Relaxed structures from a DFT study of these cases:
- an N vacancy with added F near the interface of Si3N4 on the polar faces of GaN
- an N vacancy near the interface of Si3N4 on the polar faces of GaN

They can include metastable forms and reference structures, such as a clean host or a free molecule. Learned potentials proposed many of the starting structures, and made any amorphous part.

A periodic cell (FGa75H21N145Si50, charge +1, net moment 1 μB), relaxed in r2SCAN:
292
Lattice="11.4786 0 0 -0.4415 11.4701 0 -0.2932 -0.2245 23.9293" pbc="T T T"
H 7.252 10.281 0.026
N 10.164 1.231 0.439
N 0.037 6.632 0.541
N 9.183 4.408 0.687
N 1.689 0.432 0.824
N 6.994 1.965 0.789
N 3.842 2.716 0.838
N 0.764 3.569 0.836
N 6.134 4.981 0.767
N 2.171 8.858 0.829
N 10.542 9.634 0.782
N 4.303 11.093 0.783
N 3.062 5.779 0.855
N 8.306 7.355 0.932
N 5.269 8.079 0.896
N 7.421 10.4 1.013
Ga 8.737 2.499 1.257
Ga 9.236 10.969 1.322
Ga 6.535 0.274 1.449
Ga 0.408 1.676 1.357
Ga 5.696 3.17 1.413
Ga 10.95 4.875 1.426
Ga 4.753 6.264 1.421
Ga 1.789 7.031 1.366
Ga 10.137 7.842 1.355
Ga 0.844 10.184 1.385
Ga 3.37 0.903 1.456
Ga 2.587 4.091 1.464
Ga 7.847 5.562 1.47
Ga 3.92 9.337 1.494
Ga 7 8.612 1.57
N 0.359 1.74 3.328
N 8.798 2.506 3.268
N 10.967 4.833 3.344
N 1.692 7.089 3.348
N 10.105 7.845 3.315
N 9.222 10.934 3.299
N 6.536 0.193 3.399
N 3.474 0.947 3.4
N 5.656 3.261 3.369
N 2.571 4.003 3.401
N 7.876 5.551 3.388
N 4.817 6.317 3.391
N 3.913 9.362 3.411
N 0.815 10.122 3.358
N 7.005 8.61 3.471
Ga 1.682 0.449 3.983
Ga 10.095 1.236 3.982
Ga 7.015 1.994 3.953
Ga 3.9 2.734 4.02
Ga 0.805 3.507 3.99
Ga 9.21 4.268 3.987
Ga 6.105 5.029 4.025
Ga 3.023 5.806 3.979
Ga -0.051 6.604 4.018
Ga 8.354 7.334 4.026
Ga 2.123 8.861 4.015
Ga 10.533 9.643 3.979
Ga 7.458 10.424 4.011
Ga 4.345 11.157 4.05
Ga 5.232 8.085 4.063
N 10.097 1.22 5.945
N 7.008 1.981 5.922
N 0.813 3.506 5.947
N 9.213 4.276 5.946
N 3.019 5.803 5.943
N 10.531 9.636 5.947
N 1.689 0.454 5.955
N 3.9 2.741 5.971
N 6.121 5.032 5.975
N -0.068 6.586 5.971
N 8.344 7.341 5.976
N 5.234 8.098 6.003
N 2.133 8.873 5.965
N 7.454 10.404 5.97
N 4.342 11.159 5.995
Ga 6.558 0.206 6.587
Ga 3.445 0.964 6.611
Ga 0.382 1.728 6.612
Ga 8.763 2.481 6.567
Ga 5.672 3.233 6.573
Ga 2.577 4.021 6.591
Ga 10.988 4.785 6.576
Ga 7.887 5.556 6.579
Ga 4.777 6.3 6.584
Ga 1.715 7.087 6.586
Ga 10.099 7.872 6.616
Ga 7.01 8.618 6.594
Ga 3.893 9.373 6.603
Ga 0.815 10.15 6.612
Ga 9.22 10.911 6.597
N 8.757 2.479 8.522
N 5.661 3.222 8.527
N 11.006 4.785 8.532
N 4.774 6.291 8.534
N 1.72 7.091 8.534
N 3.888 9.359 8.55
N 6.545 0.192 8.555
N 3.445 0.964 8.574
N 0.393 1.724 8.592
N 2.58 4.017 8.558
N 7.882 5.571 8.554
N 10.094 7.894 8.604
N 7.007 8.612 8.575
N 0.825 10.15 8.591
N 9.219 10.908 8.561
Ga 9.229 4.268 9.078
Ga 6.092 5.004 9.107
Ga -0.04 6.586 9.122
Ga 5.214 8.078 9.121
Ga 10.095 1.222 9.181
Ga 6.992 1.976 9.172
Ga 3.894 2.744 9.203
Ga 0.84 3.504 9.231
Ga 3.007 5.797 9.192
Ga 8.336 7.351 9.172
Ga 2.132 8.859 9.22
Ga 7.451 10.414 9.166
Ga 4.318 11.141 9.162
Ga 1.71 0.446 9.278
Ga 10.556 9.696 9.265
N 9.238 4.28 11.002
N 10.081 1.223 11.126
N 6.08 4.958 11.053
N 3.006 5.794 11.148
N -0.031 6.612 11.051
N 5.212 8.041 11.066
N 7.439 10.425 11.141
N 4.278 11.092 11.112
N 6.994 1.966 11.152
N 3.889 2.751 11.174
N 0.831 3.52 11.239
N 2.14 8.829 11.191
N 1.735 0.44 11.289
N 8.343 7.368 11.308
N 10.586 9.774 11.312
Ga 10.972 4.851 11.64
Ga 7.831 5.428 11.556
Ga 6.475 0.17 11.699
Ga 8.789 2.519 11.682
Ga 4.789 6.245 11.701
Ga 10.242 7.949 11.682
Ga 6.894 8.687 11.656
Ga 3.507 0.969 11.838
Ga 5.654 3.204 11.771
Ga 1.695 7.042 11.825
Ga 3.914 9.289 11.753
Ga 0.353 1.711 11.858
Ga 2.597 4.046 11.919
Ga 9.143 10.998 11.875
Ga 0.955 10.128 12.021
Si 8.344 7.268 13.311
H 0.195 1.543 13.398
N 6.091 -0.067 13.526
H 3.961 1.186 13.495
N 8.983 2.913 13.533
N 8.018 5.626 13.476
N 10.774 5.2 13.582
N 5.017 6.088 13.602
N 9.938 7.782 13.607
N 6.973 8.257 13.57
N 5.569 3.149 13.842
N 2.935 4.275 13.798
N 1.365 7.138 13.753
N 4.068 8.655 13.769
N 9.019 -0.011 13.953
H -0.033 4.538 14.007
Si 9.142 4.532 14.038
N 1.588 9.814 13.985
H 6.537 3.379 14.089
H 4.268 9.6 14.134
Si 5.506 7.582 14.194
Si 4.548 4.631 14.345
Si -0.257 6.83 14.254
H 0.42 2.664 14.441
Si 5.485 1.291 14.49
Si 2.383 8.327 14.494
H 9.308 10.951 14.492
Si 6.943 11.207 14.599
Si 8.812 1.704 14.709
N 7.207 1.382 15.226
N 0.529 3.398 15.151
Si 2.16 3.893 15.262
Si 0.903 10.598 15.267
N 1.502 0.809 15.504
N 9.179 4.339 15.714
N 10.68 10.623 15.724
N 3.356 2.726 15.841
N 4.627 0.425 15.9
N 10.065 1.831 15.925
N 5.766 7.615 15.924
N 6.596 10.199 15.919
N -0.408 6.814 16.018
N 4.698 4.827 16.077
F 8.57 8.112 16.062
Si 10.582 3.457 16.161
N 2.826 8.023 16.179
Si -0.119 0.81 16.283
Si 3.005 1.166 16.283
H 9.027 5.136 16.316
N 1.937 5.246 16.4
Si 6.952 8.674 16.5
Si 4.394 7.896 16.909
N 1.336 10.046 16.914
Si 5.255 10.889 16.928
H 6.407 2.043 17.035
Si 4.533 3.331 16.968
Si 9.989 7.621 17.056
Si 3.442 5.381 17.199
Si 0.494 5.719 17.169
Si -0.3 10.247 17.35
N 4.287 9.549 17.531
N 11.034 4.218 17.601
Si 2.541 9.158 17.619
N 5.689 2.345 17.701
H 6.806 6.062 17.838
N 2.596 1.347 17.929
N -0.127 0.351 18.024
N 10.369 8.967 18.008
N 9.375 6.475 18.1
N 4.075 6.68 18.101
N 6.857 0.122 18.173
N 3.495 3.993 18.188
N 7.118 8.773 18.169
H 2.086 0.598 18.371
N 0.575 6.748 18.582
H 8.723 2.131 18.663
Si 7.907 6 18.812
Si 2.677 2.725 18.935
Si 7.381 10.384 18.907
Si 5.903 1.284 19.149
N 9.627 2.207 19.124
Si 10.045 3.88 19.055
N 8.352 4.439 19.329
N 2.1 8.847 19.342
Si 10.37 0.704 19.44
Si 10.561 6.499 19.421
N 8.989 10.685 19.52
Si 10.118 9.321 19.721
Si 4.281 6.267 19.829
Si 6.501 8.131 19.752
N 4.974 -0.072 19.942
Si 1.601 7.265 19.947
N 1.304 3.024 19.959
N 3.831 2.292 20.105
N 10.925 4.959 20.076
N 5.43 4.9 20.16
N 2.558 5.853 20.251
N 7.498 6.865 20.26
N 9.892 7.776 20.333
N 4.891 7.924 20.27
N 6.644 9.76 20.325
N 6.407 2.476 20.36
Si 7.119 4.036 20.444
N 2.146 0.318 20.504
Si 1.131 4.642 20.621
Si 1.726 10.065 20.606
N -0.021 9.893 20.664
Si 3.78 0.738 20.797
Si 4.899 3.367 20.757
Si 4.776 9.745 20.813
N 10.994 0.943 21.138
Si 1.136 1.598 21.059
H -0.364 10.725 21.166
N 0.701 7.354 21.549
Si 8.693 7.373 21.497
H 0.179 8.23 21.534
N 3.14 9.876 21.683
Si 7.257 10.11 21.933
N 8.36 0.296 22.145
N 7.366 4.304 22.173
N 0.774 4.827 22.32
N 8.205 8.759 22.319
N 4.518 3.639 22.409
N 9.549 6.025 22.362
N 5.527 10.153 22.403
H 7.564 0.835 22.512
N 4.083 0.941 22.469
Si 9.803 1.262 22.519
N 1.682 2.305 22.534
N 10.122 3.036 22.518
H 5.498 6.117 22.561
Si -0.159 6.234 22.664
Si 8.969 4.393 22.847
Si 0.382 3.35 23.049
Si 5.787 4.723 22.953
Si 4.052 10.833 22.972
Si 3.432 2.407 23.052
H 1.939 8.633 23.737
H 10.18 9.397 23.69
H 5.015 7.905 23.805
H 7.951 7.276 23.852

A periodic cell (FGa75H21N145Si50, charge +2), relaxed in r2SCAN:
292
Lattice="11.4786 0 0 -0.4415 11.4701 0 -0.2932 -0.2245 23.9293" pbc="T T T"
H 7.249 10.287 0.034
N 10.161 1.232 0.45
N 0.034 6.631 0.55
N 9.183 4.407 0.696
N 1.688 0.432 0.837
N 6.994 1.966 0.803
N 3.842 2.716 0.845
N 0.763 3.569 0.843
N 6.132 4.982 0.773
N 2.169 8.858 0.838
N 10.54 9.635 0.791
N 4.304 11.094 0.789
N 3.06 5.779 0.869
N 8.306 7.354 0.94
N 5.269 8.08 0.905
N 7.42 10.401 1.022
Ga 8.738 2.5 1.259
Ga 9.234 10.97 1.326
Ga 0.407 1.678 1.361
Ga 5.694 3.172 1.416
Ga 10.951 4.875 1.43
Ga 4.753 6.264 1.425
Ga 1.787 7.031 1.371
Ga 10.135 7.842 1.359
Ga 0.842 10.184 1.389
Ga 6.533 0.273 1.453
Ga 3.371 0.903 1.459
Ga 2.586 4.089 1.468
Ga 7.845 5.561 1.474
Ga 3.919 9.338 1.498
Ga 7.001 8.613 1.574
N 0.357 1.739 3.336
N 8.798 2.505 3.276
N 10.104 7.845 3.323
N 9.22 10.933 3.308
N 6.535 0.192 3.407
N 3.473 0.946 3.407
N 5.655 3.261 3.376
N 2.57 4.002 3.408
N 10.966 4.833 3.351
N 7.875 5.55 3.395
N 4.816 6.317 3.397
N 1.69 7.089 3.357
N 3.912 9.362 3.419
N 0.813 10.122 3.366
N 7.005 8.609 3.479
Ga 1.681 0.449 3.984
Ga 10.094 1.234 3.986
Ga 7.013 1.993 3.953
Ga 3.899 2.733 4.022
Ga 0.804 3.506 3.992
Ga 9.209 4.267 3.989
Ga 6.104 5.029 4.027
Ga 3.022 5.805 3.978
Ga -0.053 6.604 4.022
Ga 8.353 7.333 4.029
Ga 2.122 8.861 4.018
Ga 10.532 9.642 3.981
Ga 7.456 10.423 4.013
Ga 5.231 8.084 4.065
Ga 4.343 11.156 4.053
N 7.007 1.979 5.925
N 3.017 5.802 5.946
N 1.686 0.453 5.96
N 10.096 1.218 5.953
N 3.898 2.739 5.975
N 0.81 3.505 5.951
N 9.211 4.275 5.951
N 6.119 5.03 5.979
N -0.071 6.586 5.979
N 8.343 7.34 5.983
N 5.232 8.096 6.008
N 2.13 8.873 5.971
N 10.529 9.635 5.953
N 7.452 10.403 5.976
N 4.34 11.158 5.999
Ga 6.555 0.205 6.587
Ga 3.443 0.962 6.611
Ga 0.381 1.727 6.613
Ga 8.761 2.48 6.567
Ga 5.67 3.231 6.572
Ga 2.576 4.02 6.59
Ga 10.986 4.783 6.576
Ga 7.885 5.555 6.579
Ga 4.775 6.297 6.584
Ga 1.714 7.085 6.586
Ga 10.097 7.873 6.619
Ga 7.008 8.616 6.594
Ga 3.891 9.372 6.603
Ga 0.813 10.149 6.612
Ga 9.218 10.909 6.599
N 8.757 2.476 8.522
N 5.66 3.218 8.526
N 11.004 4.783 8.533
N 4.773 6.287 8.534
N 1.718 7.088 8.534
N 3.886 9.356 8.549
N 6.543 0.188 8.557
N 3.444 0.961 8.573
N 0.392 1.721 8.595
N 2.578 4.014 8.556
N 7.881 5.569 8.554
N 10.093 7.895 8.61
N 7.006 8.609 8.576
N 0.821 10.146 8.593
N 9.217 10.904 8.565
Ga 9.227 4.266 9.077
Ga 6.09 4.999 9.106
Ga -0.04 6.583 9.121
Ga 5.211 8.074 9.118
Ga 10.093 1.22 9.179
Ga 6.99 1.973 9.169
Ga 3.892 2.741 9.202
Ga 0.839 3.502 9.23
Ga 3.005 5.793 9.191
Ga 8.333 7.348 9.172
Ga 2.132 8.856 9.218
Ga 7.447 10.412 9.166
Ga 4.314 11.138 9.163
Ga 1.711 0.441 9.277
Ga 10.554 9.696 9.266
N 9.236 4.278 10.999
N -0.035 6.611 11.049
N 10.079 1.219 11.123
N 6.992 1.963 11.147
N 6.078 4.951 11.053
N 3.003 5.792 11.145
N 5.209 8.036 11.061
N 7.434 10.42 11.142
N 4.275 11.087 11.109
N 3.883 2.746 11.166
N 0.828 3.517 11.236
N 2.136 8.825 11.187
N 1.73 0.432 11.276
N 8.341 7.365 11.294
N 10.578 9.771 11.314
Ga 10.97 4.848 11.641
Ga 7.829 5.425 11.556
Ga 6.467 0.17 11.699
Ga 8.787 2.518 11.678
Ga 4.786 6.24 11.701
Ga 10.237 7.942 11.684
Ga 6.891 8.679 11.652
Ga 3.912 9.284 11.75
Ga 5.645 3.194 11.765
Ga 1.693 7.038 11.824
Ga 3.499 0.964 11.853
Ga 0.354 1.706 11.855
Ga 2.597 4.042 11.919
Ga 9.135 10.999 11.871
Ga 0.955 10.124 12.016
Si 8.341 7.265 13.317
H 0.207 1.514 13.393
N 6.096 -0.042 13.53
H 3.854 1.139 13.454
N 8.987 2.909 13.526
N 8.018 5.622 13.472
N 10.774 5.199 13.579
N 5.021 6.081 13.599
N 9.935 7.781 13.603
N 6.971 8.256 13.562
N 1.362 7.138 13.747
N 5.566 3.127 13.848
N 2.934 4.277 13.795
N 4.066 8.656 13.757
N 9.034 -0.025 13.929
H -0.034 4.536 14.007
Si 9.144 4.529 14.037
N 1.576 9.816 13.969
H 6.535 3.373 14.079
H 4.266 9.599 14.13
Si 5.504 7.58 14.192
Si -0.259 6.828 14.255
H 0.425 2.662 14.445
Si 4.544 4.63 14.35
Si 5.552 1.308 14.533
Si 2.379 8.328 14.488
H 9.322 10.943 14.482
Si 6.959 11.194 14.591
Si 8.836 1.699 14.701
N 0.53 3.401 15.147
N 7.241 1.373 15.236
Si 2.16 3.897 15.262
Si 0.902 10.6 15.261
N 1.509 0.81 15.502
N 9.179 4.334 15.711
N 10.68 10.628 15.718
N 3.359 2.735 15.84
N 4.647 0.445 15.894
N 10.077 1.83 15.918
N 5.765 7.619 15.919
N 6.607 10.198 15.915
N -0.41 6.813 16.016
N 4.698 4.832 16.078
F 8.567 8.104 16.06
Si 10.585 3.458 16.163
N 2.827 8.027 16.168
Si -0.11 0.81 16.287
Si 3.011 1.174 16.279
H 9.018 5.127 16.318
N 1.936 5.251 16.397
Si 6.954 8.671 16.504
Si 4.393 7.9 16.904
N 1.333 10.04 16.903
Si 5.265 10.893 16.93
Si 4.534 3.337 16.975
H 6.427 2.067 17.06
Si 9.989 7.617 17.059
Si 3.438 5.386 17.201
Si 0.494 5.72 17.171
Si -0.302 10.244 17.346
N 4.285 9.557 17.519
N 11.036 4.217 17.602
Si 2.54 9.161 17.617
N 5.692 2.356 17.71
H 6.806 6.062 17.842
N 2.603 1.347 17.926
N -0.123 0.349 18.024
N 10.365 8.967 18.005
N 9.376 6.472 18.102
N 4.072 6.687 18.099
N 6.855 0.125 18.175
N 3.491 3.997 18.19
N 7.115 8.775 18.171
H 2.093 0.596 18.365
N 0.574 6.75 18.582
H 8.717 2.132 18.689
Si 7.907 5.999 18.816
Si 2.68 2.724 18.938
Si 7.381 10.387 18.911
N 9.632 2.207 19.125
Si 10.047 3.879 19.059
Si 5.897 1.287 19.158
N 8.354 4.438 19.336
N 2.1 8.85 19.34
Si 10.372 0.703 19.443
Si 10.561 6.498 19.424
N 8.99 10.686 19.52
Si 10.118 9.321 19.721
Si 4.281 6.269 19.831
Si 6.502 8.131 19.755
N 4.976 -0.076 19.948
Si 1.6 7.268 19.948
N 1.312 3.024 19.967
N 3.844 2.287 20.099
N 10.929 4.958 20.078
N 5.43 4.901 20.164
N 2.558 5.856 20.252
N 7.498 6.866 20.264
N 9.892 7.776 20.335
N 4.891 7.926 20.27
N 6.647 9.76 20.329
N 6.412 2.475 20.37
N 2.147 0.32 20.506
Si 7.122 4.036 20.451
Si 1.135 4.643 20.625
Si 1.727 10.067 20.607
N -0.02 9.894 20.663
Si 3.782 0.736 20.801
Si 4.902 3.367 20.762
Si 4.777 9.742 20.818
N 10.995 0.943 21.144
Si 1.137 1.598 21.065
H -0.364 10.722 21.169
Si 8.694 7.374 21.501
H 0.177 8.231 21.536
N 0.701 7.356 21.553
N 3.14 9.876 21.687
Si 7.258 10.107 21.938
N 8.362 0.295 22.149
N 7.365 4.306 22.181
N 0.776 4.828 22.325
N 8.207 8.758 22.328
N 4.516 3.639 22.414
N 9.55 6.026 22.368
N 5.528 10.151 22.41
H 7.561 0.839 22.496
N 4.083 0.941 22.474
Si 9.802 1.263 22.52
N 1.681 2.303 22.542
N 10.122 3.036 22.526
H 5.493 6.12 22.568
Si -0.159 6.234 22.666
Si 8.969 4.394 22.853
Si 5.785 4.725 22.956
Si 4.052 10.832 22.975
Si 3.432 2.406 23.057
Si 0.383 3.351 23.053
H 1.937 8.633 23.746
H 10.176 9.396 23.699
H 5.015 7.907 23.814
H 7.953 7.277 23.859

A periodic cell (FGa75H21N145Si50, charge +2), relaxed in r2SCAN:
292
Lattice="11.4786 0 0 -0.4415 11.4701 0 -0.2932 -0.2245 23.9293" pbc="T T T"
H 7.212 10.296 0.038
N 10.164 1.245 0.462
N 0.009 6.614 0.532
N 9.17 4.413 0.698
N 1.686 0.434 0.824
N 6.992 1.964 0.791
N 0.756 3.574 0.832
N 6.115 4.983 0.778
N 3.045 5.775 0.836
N 2.16 8.856 0.829
N 10.536 9.636 0.783
N 4.299 11.099 0.799
N 3.844 2.718 0.852
N 8.296 7.354 0.924
N 5.257 8.081 0.898
N 7.413 10.404 1.021
Ga 8.73 2.502 1.273
Ga 9.231 10.969 1.323
Ga 0.411 1.68 1.369
Ga 5.695 3.168 1.423
Ga 10.941 4.872 1.43
Ga 4.732 6.268 1.422
Ga 1.771 7.027 1.353
Ga 10.124 7.842 1.351
Ga 0.839 10.185 1.386
Ga 6.53 0.276 1.468
Ga 3.364 0.903 1.468
Ga 2.58 4.092 1.469
Ga 7.831 5.567 1.473
Ga 3.908 9.337 1.498
Ga 6.992 8.612 1.566
N 0.358 1.734 3.337
N 8.793 2.497 3.275
N 10.964 4.824 3.344
N 1.688 7.083 3.339
N 10.102 7.84 3.309
N 9.219 10.93 3.296
N 6.531 0.191 3.41
N 3.47 0.941 3.409
N 5.654 3.252 3.375
N 2.568 3.999 3.405
N 7.869 5.544 3.386
N 4.806 6.311 3.384
N 3.905 9.359 3.413
N 0.814 10.119 3.357
N 6.999 8.605 3.466
Ga 1.68 0.44 3.992
Ga 10.093 1.226 3.988
Ga 7.01 1.987 3.967
Ga 3.897 2.727 4.025
Ga 0.803 3.501 3.996
Ga 9.207 4.261 3.984
Ga 6.095 5.025 4.02
Ga 3.017 5.803 3.983
Ga -0.053 6.596 4.011
Ga 8.349 7.329 4.018
Ga 2.118 8.854 4.017
Ga 10.531 9.64 3.972
Ga 7.455 10.419 4.008
Ga 5.224 8.078 4.056
Ga 4.34 11.149 4.06
N 7.006 1.969 5.932
N 9.216 4.258 5.934
N 3.02 5.794 5.944
N 10.532 9.633 5.934
N 1.689 0.439 5.962
N 10.097 1.203 5.951
N 3.9 2.727 5.974
N 0.813 3.493 5.951
N 6.111 5.02 5.962
N -0.062 6.57 5.957
N 8.344 7.331 5.958
N 5.226 8.085 5.988
N 2.131 8.862 5.969
N 7.455 10.399 5.959
N 4.342 11.145 6.005
Ga 6.561 0.189 6.596
Ga 3.445 0.95 6.617
Ga 0.382 1.712 6.612
Ga 8.765 2.468 6.569
Ga 5.671 3.226 6.576
Ga 2.58 4.011 6.587
Ga 10.986 4.775 6.572
Ga 7.883 5.538 6.551
Ga 4.78 6.293 6.589
Ga 1.715 7.075 6.588
Ga 10.106 7.863 6.588
Ga 7.002 8.611 6.568
Ga 3.895 9.355 6.612
Ga 0.811 10.134 6.618
Ga 9.217 10.891 6.604
N 8.763 2.455 8.523
N 5.666 3.208 8.529
N 2.589 4.004 8.549
N 11.006 4.77 8.529
N 7.883 5.54 8.495
N 4.787 6.282 8.537
N 1.726 7.075 8.535
N 10.116 7.882 8.541
N 6.997 8.605 8.515
N 6.552 0.165 8.565
N 3.446 0.946 8.579
N 0.395 1.698 8.59
N 3.899 9.334 8.559
N 0.824 10.127 8.6
N 9.217 10.875 8.572
Ga 9.217 4.258 9.067
Ga 6.111 4.995 9.109
Ga -0.044 6.585 9.113
Ga 8.339 7.339 9.091
Ga 5.244 8.065 9.147
Ga 10.096 1.192 9.174
Ga 6.992 1.954 9.164
Ga 3.899 2.73 9.198
Ga 0.848 3.484 9.205
Ga 3.021 5.784 9.187
Ga 2.143 8.842 9.225
Ga 7.445 10.365 9.186
Ga 4.32 11.12 9.163
Ga 1.711 0.419 9.28
Ga 10.554 9.65 9.272
N 9.222 4.266 10.994
N -0.04 6.612 11.044
N 8.355 7.343 11.012
N 10.082 1.188 11.126
N 6.99 1.934 11.144
N 6.112 4.959 11.056
N 3.021 5.783 11.142
N 5.27 8.032 11.101
N 4.277 11.073 11.109
N 3.895 2.735 11.168
N 0.848 3.489 11.205
N 2.162 8.817 11.197
N 7.432 10.349 11.174
N 1.729 0.403 11.292
N 10.567 9.7 11.329
Ga 10.985 4.826 11.544
Ga 7.868 5.551 11.543
Ga 8.778 2.496 11.635
Ga 6.481 0.127 11.695
Ga 5.668 3.206 11.745
Ga 4.811 6.239 11.707
Ga 10.095 7.857 11.713
Ga 7.029 8.537 11.739
Ga 3.506 0.949 11.824
Ga 0.358 1.69 11.845
Ga 1.699 7.032 11.796
Ga 3.951 9.265 11.759
Ga 9.138 10.947 11.838
Ga 2.604 4.035 11.901
Ga 0.934 10.077 12.02
H 0.211 1.55 13.39
N 8.057 5.565 13.428
N 6.045 -0.039 13.517
H 3.895 1.182 13.475
N 9.013 2.834 13.515
N 10.831 5.109 13.502
N 5.015 6.094 13.618
N 9.986 7.69 13.62
N 1.437 7.103 13.74
N 7.055 8.151 13.659
N 5.536 3.145 13.83
N 2.917 4.278 13.794
N 4.089 8.666 13.787
H 0.025 4.44 13.893
Si 9.202 4.458 13.868
N 8.973 -0.077 13.98
N 1.547 9.791 14.005
H 6.507 3.369 14.066
Si 8.409 7.128 14.082
Si -0.169 6.75 14.192
Si 5.525 7.579 14.238
H 4.292 9.612 14.15
Si 4.533 4.64 14.337
Si 5.45 1.311 14.48
H 0.451 2.633 14.465
Si 2.4 8.328 14.497
H 9.236 10.857 14.528
Si 6.868 11.21 14.615
Si 8.807 1.621 14.673
N 7.193 1.416 15.2
N 0.532 3.383 15.167
Si 2.167 3.906 15.266
Si 0.868 10.578 15.298
N 1.456 0.803 15.509
N 9.209 4.483 15.673
N 10.65 10.606 15.8
N 4.572 0.461 15.899
N 10.021 1.831 15.927
N 3.329 2.74 15.851
N -0.437 6.515 15.929
N 6.401 10.261 15.918
H 8.329 4.069 15.999
N 5.782 7.661 15.969
F 8.498 8.801 15.997
Si 10.598 3.413 16.14
N 4.7 4.83 16.074
Si 9.316 6.321 16.122
N 2.814 8.022 16.2
Si -0.154 0.791 16.315
Si 2.961 1.177 16.275
N 1.959 5.238 16.439
Si 6.973 8.798 16.494
Si 4.399 7.937 16.932
N 1.327 10.063 16.94
H 6.411 2.04 17.037
Si 4.527 3.333 16.96
Si 5.172 10.928 16.958
Si 0.461 5.612 17.113
Si 3.473 5.395 17.219
Si -0.308 10.231 17.415
N 11.005 4.187 17.567
Si 2.506 9.149 17.65
N 4.224 9.575 17.589
N 5.699 2.375 17.691
N 9.131 6.591 17.806
N 2.582 1.356 17.929
H 6.693 5.888 17.91
N -0.14 0.39 18.05
N 4.082 6.703 18.117
N 6.827 0.16 18.19
N 3.52 4.004 18.206
N 7.082 8.855 18.182
H 2.08 0.607 18.38
N 10.638 9.025 18.365
Si 10.278 7.436 18.73
Si 7.856 6.019 18.802
N 0.268 6.388 18.819
Si 2.719 2.718 18.938
Si 7.378 10.449 18.932
Si 10.133 4.042 19.066
Si 5.889 1.332 19.163
N 9.73 2.364 19.214
N 8.461 4.556 19.438
N 1.962 8.796 19.392
Si 10.399 0.804 19.466
H 8.771 2.344 19.552
N 8.981 10.82 19.589
Si 6.501 8.199 19.729
N -0.152 5.28 19.78
Si 4.294 6.338 19.841
N 4.997 -0.071 19.974
N 1.385 3.037 20.004
Si 10.14 9.527 19.975
N 3.927 2.264 20.057
Si 1.492 7.272 20.118
N 5.43 4.943 20.184
N 7.468 6.9 20.227
N 6.468 2.541 20.346
N 2.561 5.914 20.273
N 9.794 7.894 20.277
N 4.894 7.979 20.275
N 6.671 9.799 20.357
N 2.155 0.322 20.503
Si 7.135 4.125 20.478
Si 1.285 4.67 20.634
Si 1.711 10.07 20.699
Si 3.795 0.732 20.806
Si 4.931 3.386 20.758
Si 4.798 9.771 20.837
N -0.016 9.924 21.029
Si 1.16 1.608 21.087
N 11.015 0.979 21.183
Si 8.681 7.368 21.46
H -0.272 10.769 21.544
N 0.674 7.4 21.676
H 0.211 8.314 21.718
N 3.151 9.882 21.708
Si 7.272 10.111 21.965
N 8.37 0.301 22.192
N 7.343 4.35 22.204
N 0.716 4.812 22.262
N 9.539 6.005 22.303
N 8.217 8.746 22.332
N 4.504 3.645 22.401
N 5.538 10.159 22.435
N 4.082 0.949 22.478
N 10.099 3.053 22.519
H 7.59 0.812 22.631
Si 9.806 1.275 22.551
N 1.693 2.317 22.558
H 5.45 6.136 22.584
Si -0.203 6.226 22.651
Si 8.95 4.403 22.864
Si 0.372 3.352 23.046
Si 5.758 4.743 22.97
Si 4.061 10.843 22.994
Si 3.436 2.411 23.07
H 1.928 8.631 23.737
H 10.178 9.394 23.691
H 7.942 7.287 23.844
H 5.001 7.908 23.808
